Calculated properties

## ClCuPZn, atomically thin sheet
GGA-PBEsol results
remark: doubtful: it includes the strain energy of another functional's geometry
formation energy: -0.09 eV per atom

## B2 HgLa
PBE+D3 results
formation energy: -0.49 eV per atom

## mercuric sulfate (No. 31)
PW91 results
remark: doubtful: it includes the strain energy of another functional's geometry
formation energy: -1.06 eV per atom
measured: formation enthalpy = -707.5 kJ/mol (298 K)

## ClCuPRu (No. 25)
MACE-MPA-0 (machine-learned potential) results
remark: doubtful: it includes the strain energy of another functional's geometry
formation energy: -0.03 eV per atom

## CdSi₄ (cadmium silicide) (No. 69)
PET-MAD-S 1.6 (machine-learned potential) results
formation energy: 0.39 eV per atom

## Ir₄C (iridium carbide) (No. 221)
DFT-LDA results
remark: doubtful: it includes the strain energy of another functional's geometry
formation energy: 0.72 eV per atom

## TiTa intermetallic (No. 166)
GGA-PBE results
remark: doubtful: it includes the strain energy of another functional's geometry
formation energy: 0.15 eV per atom

## HfVTiN3 (P-3m1), P-3m1 order with 0% unlike pairs
GGA-PBEsol results
formation energy: -1.66 eV per atom

## HfTiW₂Si₄ (hafnium titanium tungsten silicide) (No. 25)
AM05 results
remark: doubtful: it includes the strain energy of another functional's geometry
formation energy: -0.34 eV per atom

## Al7GaN8 (P3m1)
PET-OMAD-S (machine-learned potential) results
formation energy: -1.38 eV per atom

## GaH₂S₂Y (No. 25)
GGA-PBE results
remark: doubtful: it includes the strain energy of another functional's geometry
formation energy: -0.54 eV per atom

## Ba₃Sc₂S₆ (barium scandium sulfide) (No. 139)
PET-OMAD-S (machine-learned potential) results
formation energy: -2.07 eV per atom

## MnRuPtNi₅ intermetallic (No. 71)
PET-OMat-S (machine-learned potential) results
formation energy: -0.03 eV per atom

## B2NAs (P-6m2)
r2SCAN+rVV10 results
formation energy: 0.62 eV per atom

## InGaN₂ (indium gallium nitride) (No. 8)
PET-OMat-S (machine-learned potential) results
formation energy: -0.20 eV per atom

## Sn2SeS3 (R-3m)
r2SCAN meta-GGA results
formation energy: -0.47 eV per atom

## Hf5S8Se2 (P-3m1)
r2SCAN+rVV10 results
remark: doubtful: it includes the strain energy of another functional's geometry
formation energy: -1.81 eV per atom

## LiCl (I4/mmm)
DFT-LDA results
formation energy: -1.97 eV per atom
measured: LiCl (Fm-3m): formation enthalpy = -408.7 kJ/mol (298.15 K)

## CsAgF2 (P4/mmm)
GGA-PBEsol results
formation energy: -1.55 eV per atom

## Y₄Co₉Si₅ (yttrium cobalt silicide) (No. 166)
GGA-PBE results
formation energy: -0.64 eV per atom

## GdPt₂In₇ intermetallic (No. 139)
PBE+U results
formation energy: -0.47 eV per atom

## As₃Ga₂In₄Sb₃ (No. 8)
r2SCAN meta-GGA results
remark: doubtful: it includes the strain energy of another functional's geometry
formation energy: -0.29 eV per atom

## HfTi₂VSi₈ (hafnium titanium vanadium silicide) (No. 6)
PET-OMAD-S (machine-learned potential) results
formation energy: -0.59 eV per atom

## Sr₂TiSnO₆ (strontium titanium tin oxide) (No. 123)
r2SCAN meta-GGA results
remark: doubtful: it includes the strain energy of another functional's geometry
formation energy: -2.99 eV per atom